DFT results

Crystal  Case  Functional  Remark  Result
bare W(110)  N atom (bonded to 3 C, and to W of the surface) of intact adsorbed NEt3, coverage 0.88 per nm²  r2SCAN ΔSCF on r2SCAN+rVV10 geometries  its lab check passed, but had no case like this  binding energy of the N 1s photoemission line (zero at the Fermi level, calibrated using one measured line) 400.04 eV
fluorine-passivated Si(100)-2×1 surface with a single F on every dimer atom  N atom (in C6H18N3Sn; bonded to 2 C and Sn; one of 3 alike) of reacted Sn(NMe2)4 (split into C6H18FN3Sn (with F from the slab, with no bond to the surface) and C2H6N (on Si)), coverage 0.85 × 10¹⁴ cm⁻²  HSE06 ΔSCF on r2SCAN+rVV10 geometries  its lab check passed, but had no case like this; other products may be lower  N 1s core-level binding energy (CLBE, from the surface's pre-adsorption vacuum level, aligned to one measured peak) 404.09 eV
pristine (0001) facet of β-phase Si3N4  N atom (in C8H19N2Si; bonded to C and Si, and to Si of the surface; N-C 1.49 Å, N-Si 1.75 Å, N-surface Si 1.71 Å) of reacted SiH2(NHtBu)2 (split into C8H19N2Si (on N and Si), H (on Si) and 2 × H (on N)), coverage 0.67 × 10¹⁴ cm⁻²  r2SCAN ΔSCF on r2SCAN+rVV10 geometries  its lab check passed, but had no case like this; the surface is metastable, as it has a lower form; other products may be lower  N 1s core-level binding energy (CLBE, from the surface's pre-adsorption vacuum level, aligned to one measured peak) 403.00 eV; nitrogen 1s core-electron binding energy shift (ΔCEBE) from the same level in the substrate 0.36 eV; initial-state contribution to the substrate-referenced nitrogen 1s binding-energy shift 0.20 eV; final-state (screening) contribution to the N 1s binding energy shift from the substrate line 0.16 eV
ZrO2(001) (monoclinic, hydroxylated, bridging OH at 7.5 nm⁻²)  N atom (in C12H29N3Ta; bonded to 2 C and Ta) of the adsorbed product of the step O-H* + Ta(NtBu)(NEt2)3 → O-Ta(NtBu)(NEt2)2* + HNEt2, coverage 0.93 × 10¹⁴ cm⁻²  HSE06 ΔSCF on r2SCAN+rVV10 geometries  its lab check passed, but had no case like this; the product may have lower forms  N 1s core-level binding energy (CLBE, from the surface's pre-adsorption vacuum level, aligned to one measured peak) 402.43 eV
TiN(001)/amorphous ZrO2/TiN(001) with an excess of 5.2 O atoms nm⁻²  N atom (bonded to 6 Ti at 2.12 to 2.27 Å; 2.9 Å from the defect's centre; 2.2 Å into the electrode from the electrode's outer plane) at O on N's site (in the electrode's outer plane) in a stack  r2SCAN ΔSCF  atoms' shifts narrowly missed their lab check; one small model of the interface  N 1s CEBE (zero at EF, scale calibrated to one measured line) 396.95 eV; shift in the nitrogen 1s binding energy from its average in the interior of the electrode in the structure without the defect -0.33 eV
bare 4H-SiC(11-20)  N atom (bonded to 2 C, and to Si of the surface) of intact adsorbed pyridine, coverage 0.93 per nm²  r2SCAN ΔSCF on r2SCAN+rVV10 geometries  -  N 1s core-level binding energy (CLBE, from the surface's pre-adsorption vacuum level, aligned to one measured peak) 402.92 eV
pristine Ir(111)  N atom (bonded to 2 C and Hf; one of 2 alike) of intact adsorbed Hf(NEtMe)4, coverage 0.63 × 10¹⁴ cm⁻²  PBEsol ΔSCF on r2SCAN+rVV10 geometries  its lab check passed, but had no case like this  binding energy of the N 1s photoemission line (zero at the Fermi level, calibrated using one measured line) 397.44 eV
hydroxylated wurtzite ZnO(10-10), with 3.0 terminal OH, 3.0 bridging OH and 3.0 H2O per nm²  N atom (in C8H25HfN4; bonded to H, 2 C and Hf; donating an H bond to O) of reacted Hf(NMe2)4 (turned into C8H25HfN4 (with H from the slab, on O)), coverage 0.75 per nm²  HSE06 ΔSCF on r2SCAN+rVV10 geometries  its lab check passed, but had no case like this; other products may be lower  N 1s core-level binding energy (CLBE, from the surface's pre-adsorption vacuum level, aligned to one measured peak) 404.26 eV
bare cubic TaN(100), distorted  surface N atom (bonded to 4 Ta, and to Ga of the adsorbate; 0.2 Å above the adsorbate-free surface's top heavy atom) beside intact adsorbed GaEt3, coverage 0.65 per nm²  PBEsol ΔSCF on r2SCAN+rVV10 geometries  its lab check passed, but had no case like this; the thin slab distorts; the surface is metastable, as it has a lower form; the slab is probably too thin, so it may be 0.4 eV off  binding energy of the N 1s photoemission line (zero at the Fermi level, calibrated using one measured line) 398.01 eV; nitrogen 1s core-electron binding energy shift (ΔCEBE) from the same level in the substrate -0.63 eV
TaN(001)/amorphous HfO2/TaN(001) with an excess of 4.8 O atoms nm⁻²  N atom (bonded to 5 Ta at 2.08 to 2.22 Å; 2.1 Å from the defect's centre; 1.5 Å into the electrode from the electrode's outer plane) at interstitial H (3.2 Å into the electrode from the electrode's outer plane) in a stack  LAK ΔSCF on r2SCAN geometries  atoms' shifts narrowly missed their lab check; one small model of the interface; the stack has a lower, rebuilt form  N 1s CEBE (zero at EF, scale calibrated to one measured line) 397.07 eV; shift in the nitrogen 1s binding energy from its average in the interior of the electrode in the structure without the defect -0.90 eV
am-HfO2 with a surface OH concentration of 6.7 per nm²  N atom (in C8H24N4Ta; bonded to 2 C and Ta, and to Hf of the surface) of the adsorbed product of the step O-H* + Ta(NMe2)5 → O-Ta(NMe2)4* + HNMe2, coverage 0.84 × 10¹⁴ cm⁻²  HSE06 ΔSCF on r2SCAN+rVV10 geometries  its lab check passed, but had no case like this; one small patch, and a learned potential made the glass; the product may have lower forms  N 1s core-level binding energy (CLBE, from the surface's pre-adsorption vacuum level, aligned to one measured peak) 402.98 eV
α-cristobalite SiO2(101) with 4.9 single silanols per nm²  N atom (in C10H24N3O3W; bonded to 2 C and W) of the adsorbed product of the step O-W(NtBu)2(NMe2)* + O3 → O-W(NtBu)2(NMeCH2-OOOH)* (earlier: W(NtBu)2(NMe2)2 binds at O-H and loses NMe2 as HNMe2), coverage 0.61 per nm²  PBEsol ΔSCF on r2SCAN+rVV10 geometries  its lab check passed, but had no case like this; the product may have lower forms  N 1s core-level binding energy (CLBE, from the surface's pre-adsorption vacuum level, aligned to one measured peak) 404.32 eV
pristine Cu(100)  N atom (in NH2; bonded to 2 H, and to 2 Cu of the surface; one of 2 alike) of the adsorbed product of the step N2H4 → NH2* + NH2* (N2H4 dissociates at its N-N bond), coverage 0.99 × 10¹⁴ cm⁻²  r2SCAN ΔSCF on r2SCAN+rVV10 geometries  the product may have lower forms  binding energy of the N 1s photoemission line (zero at the Fermi level, calibrated using one measured line) 397.61 eV
nitrided SiO2 on the polar faces of 4H-SiC  N atom (bonded to 3 Si at 1.77 to 1.82 Å; 2.9 Å from the defect's centre; 0.9 Å into the 4H-SiC from the interface at the C face (000-1) of 4H-SiC) at interstitial H (charge -1; 0.2 Å into the amorphous SiO2 from the interface at the C face (000-1) of 4H-SiC) in a stack  PBEsol ΔSCF on HSE06 geometries  atoms' shifts narrowly missed their lab check; one small model of the interface; atoms move off their sites  N 1s core-electron binding energy (CEBE) from the 4H-SiC VBM, with one-line calibration to experiment 396.64 eV
bare Si0.5Ge0.5(100) in the p(2×2) buckled-dimer reconstruction  N atom (bonded to 2 C and Hf, and to Si of the surface) of intact adsorbed HfCp(NMe2)3, coverage 0.82 × 10¹⁴ cm⁻²  r2SCAN ΔSCF on r2SCAN+rVV10 geometries  its lab check passed, but had no case like this; one random arrangement of the alloy; partly dissociated, with a bond stretched by over 18%; at best metastable, as a reacted form is lower  N 1s core-level binding energy (CLBE, from the surface's pre-adsorption vacuum level, aligned to one measured peak) 404.05 eV
slab of orthorhombic Hf0.5Zr0.5O2 between the (001) faces of two tungsten electrodes, with a further 6.0 O atoms per square nanometre  added N atom (bonded to 4 W at 1.93 to 2.20 Å; in the electrode's outer plane that the polarization points towards) at N on O's site (in the electrode's outer plane that the polarization points towards) in a stack  r2SCAN ΔSCF  atoms' shifts narrowly missed their lab check; one small model of the interface; the stack has a lower, rebuilt form; includes a wider rearrangement of the stack; atoms move off their sites; the oxide's binding energies are probably too high  N 1s CEBE (zero at EF, scale calibrated to one measured line) 397.51 eV
(111) face of TiN with NH filling all positions of the missing next nitrogen layer  surface N atom (bonded to H and 3 Ti, and to Ga of the adsorbate; 0.2 Å above the adsorbate-free surface's top heavy atom) beside the adsorbed product of the step N-H* + GaMe3 → N-GaMe2* + CH4, coverage 1.08 × 10¹⁴ cm⁻²  r2SCAN ΔSCF on r2SCAN+rVV10 geometries  its lab check passed, but had no case like this; an idealized termination; the product may have lower forms  binding energy of the N 1s photoemission line (zero at the Fermi level, calibrated using one measured line) 397.11 eV; nitrogen 1s core-electron binding energy shift (ΔCEBE) from the same level in the substrate -0.11 eV; initial-state contribution to the substrate-referenced nitrogen 1s binding-energy shift -0.61 eV; final-state (screening) contribution to the N 1s binding energy shift from the substrate line 0.50 eV
pristine AlN (10-10) facet  surface N atom (bonded to 3 Al, and to Al of the adsorbate; level with the adsorbate-free surface's top heavy atom; one of 2 alike) beside reacted AlEt3 (split into C4H10Al (on Al and N) and C2H5 (on Al)), coverage 1.08 × 10¹⁴ cm⁻²  PBEsol ΔSCF on r2SCAN+rVV10 geometries  its lab check passed, but had no case like this; other products may be lower  N 1s core-level binding energy (CLBE, from the surface's pre-adsorption vacuum level, aligned to one measured peak) 401.28 eV; nitrogen 1s core-electron binding energy shift (ΔCEBE) from the same level in the substrate -0.07 eV
bare Ge(100) slab with p(2×2) dimer buckling  N atom (in C6H18HfN3; bonded to 2 C and Hf) of the adsorbed product of the step Hf(NMe2)3* → Hf(NMe2)2* + NMe2* (earlier: Hf(NMe2)4 dissociates at its bond to NMe2), coverage 0.78 × 10¹⁴ cm⁻²  HSE06 ΔSCF on r2SCAN+rVV10 geometries  its lab check passed, but had no case like this; the product may have lower forms; less sure, as electrons probably drifted into a level that the hole pulls down  N 1s core-level binding energy (CLBE, from the surface's pre-adsorption vacuum level, aligned to one measured peak) 403.49 eV
amorphous InGaZnO4 with an amorphous SiO2 overlayer (model #2)  added N atom (bonded to 1 H at 1.01 Å and 2 Si at 1.69 to 1.70 Å; 5.9 Å into the amorphous SiO2 from the other interface) at an O vacancy with added NH (charge 0; 6.3 Å into the amorphous SiO2 from the interface) in a stack  r2SCAN ΔSCF on HSE06 geometries  atoms' shifts narrowly missed their lab check; one small model of the interface  N 1s core-level binding energy referenced to the a-InGaZnO4 VBM (calibrated against one experimental line) 396.46 eV
am-InGaZnO4 with a surface OH concentration of 6.9 per nm²  N atom (bonded to 2 C and In, and to Ga of the surface; one of 2 alike) of intact adsorbed In(NMe2)3, coverage 0.86 × 10¹⁴ cm⁻²  r2SCAN ΔSCF on r2SCAN+rVV10 geometries  its lab check passed, but had no case like this; one small patch, and a learned potential made the glass; the surface is metastable, as it has a lower form  N 1s core-level binding energy (CLBE, from the surface's pre-adsorption vacuum level, aligned to one measured peak) 403.90 eV
monoclinic HfO2(010) film with Mo(110) top and bottom electrodes and 5.6 × 10¹⁴ cm⁻² of extra oxygen  added N atom (bonded to 3 Hf at 2.03 to 2.09 Å; 4.5 Å into the monoclinic HfO2(010) from the electrode's outer plane) at N on O's site (4.5 Å into the monoclinic HfO2(010) from the electrode's outer plane) in a stack  LAK ΔSCF on r2SCAN geometries  atoms' shifts narrowly missed their lab check; one small model of the interface; the oxide's binding energies are probably too high  N 1s CEBE (zero at EF, scale calibrated to one measured line) 395.52 eV
bare GaN(10-10)  surface N atom (bonded to 3 Ga, and to Al of the adsorbate; 0.2 Å above the adsorbate-free surface's top heavy atom; one of 2 alike) beside reacted AlMe2Cl (split into CH3AlCl (on Ga and N) and CH3 (on Ga)), coverage 1.01 per nm²  HSE06 ΔSCF on r2SCAN+rVV10 geometries  its lab check passed, but had no case like this; other products may be lower  N 1s core-level binding energy (CLBE, from the surface's pre-adsorption vacuum level, aligned to one measured peak) 401.65 eV; nitrogen 1s core-electron binding energy shift (ΔCEBE) from the same level in the substrate -0.14 eV
monoclinic HfO2(001) on amorphous SiO2  added N atom (bonded to 1 Si at 1.67 Å and 2 Hf at 2.10 Å; 0.3 Å into the monoclinic HfO2 from the interface) at an O vacancy with added N (charge -1; 0.3 Å into the monoclinic HfO2 from the interface) in a stack  PBEsol ΔSCF on HSE06 geometries  atoms' shifts narrowly missed their lab check; one small model of the interface  core-level N 1s binding energy (from the valence band maximum of monoclinic HfO2, calibrated to one measured line) 393.80 eV
amorphous In3GaZn2O8 with an amorphous Al2O3 overlayer  added N atom (bonded to 4 Al at 1.80 to 1.99 Å; 5.3 Å into the amorphous Al2O3 from the interface) at an O vacancy with added N (charge -1; 5.3 Å into the amorphous Al2O3 from the interface) in a stack  r2SCAN ΔSCF on HSE06 geometries  atoms' shifts narrowly missed their lab check; one small model of the interface  core-level N 1s binding energy (on a scale that puts the mean O 1s line of the amorphous Al2O3 at 531 eV, calibrated to one measured line of each element) 394.96 eV
pristine Al(111)  N atom (bonded to 2 C and Zr; one of 2 alike) of intact adsorbed Zr(NMe2)4, coverage 0.91 × 10¹⁴ cm⁻²  RPBE ΔSCF on r2SCAN+rVV10 geometries  its lab check passed, but had no case like this; the hole is probably overscreened in this small cell; a charge-transfer final state, so the main line may lie higher  binding energy of the N 1s photoemission line (zero at the Fermi level, calibrated using one measured line) 398.45 eV
TiN(001)/m-HfO2(010)/TiN(001) stack  N atom (bonded to 5 Ti at 2.06 to 2.15 Å; 2.5 Å from the defect's centre; 2.1 Å into the electrode from the electrode's outer plane) at Al on Ti's site (0.4 Å outside the electrode's outer plane) in a stack  LAK ΔSCF on r2SCAN geometries  atoms' shifts narrowly missed their lab check; one small model of the interface; the stack has a lower, rebuilt form  N 1s CEBE (zero at EF, scale calibrated to one measured line) 396.66 eV; shift in the nitrogen 1s binding energy from its average in the interior of the electrode in the structure without the defect -0.31 eV
hydroxylated anatase TiO2(001), with 4.7 terminal OH per nm²  N atom (bonded to 2 C and Hf, and to Ti of the surface) of intact adsorbed HfCp(NMe2)3, coverage 0.78 per nm²  r2SCAN ΔSCF on r2SCAN+rVV10 geometries  its lab check passed, but had no case like this; the real surface's full reconstruction is left out; at best metastable, as a reacted form is lower  N 1s core-level binding energy (CLBE, from the surface's pre-adsorption vacuum level, aligned to one measured peak) 403.80 eV
Mo(110), with half a layer of O in threefold hollows (2×1)  N atom (bonded to 2 C and Ti, and to Mo of the surface; one of 2 alike) of intact adsorbed Ti(NMe2)4, coverage 0.89 per nm²  r2SCAN ΔSCF on r2SCAN+rVV10 geometries  its lab check passed, but had no case like this; at best metastable, as a reacted form is lower  binding energy of the N 1s photoemission line (zero at the Fermi level, calibrated using one measured line) 397.81 eV
bare (0001)-oriented slab of hexagonal La2O3  N atom (bonded to H and 2 Si, and to La of the surface) of intact adsorbed SiMe3(NHSiMe3), coverage 0.83 × 10¹⁴ cm⁻²  HSE06 ΔSCF on r2SCAN+rVV10 geometries  its lab check passed, but had no case like this; a little less sure, as it converged slowly  N 1s core-level binding energy (CLBE, from the surface's pre-adsorption vacuum level, aligned to one measured peak) 402.76 eV
hydroxylated α-Al2O3(0001), with 15.3 bridging OH per nm²  N atom (in C4H13AlN; bonded to 3 C and Al) of the adsorbed product of the step O-H* + AlH3(NEtMe2) → O-AlH2(NEtMe2)* + H2, coverage 0.73 per nm²  r2SCAN ΔSCF on r2SCAN+rVV10 geometries  its lab check passed, but had no case like this; the product may have lower forms  N 1s core-level binding energy (CLBE, from the surface's pre-adsorption vacuum level, aligned to one measured peak) 404.44 eV
am-Ta2O5 with a surface OH concentration of 4.7 per nm²  N atom (in C6H18N3Ta; bonded to 2 C and Ta; one of 3 alike) of the adsorbed product of the step O-H* + O-Ta(NMe2)4* → (O)2Ta(NMe2)3* + HNMe2 (earlier: Ta(NMe2)5 binds at O-H and loses NMe2 as HNMe2), coverage 0.79 × 10¹⁴ cm⁻²  PBEsol ΔSCF on r2SCAN+rVV10 geometries  its lab check passed, but had no case like this; one small patch, and a learned potential made the glass; the surface is metastable, as it has a lower form; the product may have lower forms  N 1s core-level binding energy (CLBE, from the surface's pre-adsorption vacuum level, aligned to one measured peak) 403.72 eV